Calculated properties

When hexagonal Y4AsPSe3 (space group P-6m2) is calculated with WC (remark: doubtful: it includes the strain energy of another functional's geometry), the energy of mixing from Y4As2Se3 and Y4P2Se3 in the P-6m2 structure is -7.344 meV/atom.
We ran PBEsol on the (10-10) surface of hcp Cd (5.1 Å thick film) and found that its density of states within about 0.4 eV of the Fermi level is 0.387 states/eV per atom.
When a neutral missing C atom (site 2 of 4) in trigonal NbSi3C4 (space group P3m1) (supercell size: 32 atoms, reference: pure elements) is calculated with PBE (remark: doubtful: it includes the strain energy of another functional's geometry), the formation energy is 2.33 eV.
When the (100) surface of orthorhombic NbMoAs2 (space group Imm2) (5.0 Å thick film) is calculated with LDA, the surface energy is 1.91 J/m².
We ran PBE on the (100) surface of Nb2W2Mo (space group C2/m) (6.6 Å film) and found that its calculated band gap is 0.00 eV.
We ran PBE on the (100) surface of MnVSi2 (space group P21) (4.6 Å film) (remark: doubtful: the gap is so narrow that the bands may be crossed or inverted) and found that its calculated smallest direct gap is 0.209 eV.
When monoclinic Cu3Al (space group P21/m) is calculated with PBEsol, the volume is 12.1 Å³ per atom.
When tetragonal LaMn2Si2 (space group I4/mmm) (with -1.5% equibiaxial strain applied parallel to (001)) is calculated with PBEsol, the lattice constant a is 3.907 Å and the lattice constant c is 10.65 Å. As measured, unstrained LaMn2Si2 (ThCr2Si2 type, I4/mmm) has a = 4.114, c = 10.611 Å (powder, X-ray diffraction).
We ran PET-OMAD-S (machine-learned potential) on monoclinic Ga3Al3Sb2P4 (space group Cm) and found that its formation energy is -0.34 eV per atom.
We ran r2SCAN+rVV10 on an ultrathin sheet of tetragonal PbF4 (space group I4/mmm) (3-layer stack) (remark: doubtful) and found that its hole mass (harmonic mean over directions) is 7.698 m_e.
When the (100) surface of orthorhombic In3PAsSb (space group Imm2) (10.9 Å thick film) is calculated with revPBE+D3(BJ), the calculated band gap is 0.60 eV.
When hexagonal ordered Sn1.5Ge1.5N4 (space group P-6) is calculated with LDA (remark: doubtful: it includes the strain energy of another functional's geometry), the formation energy is -0.16 eV per atom.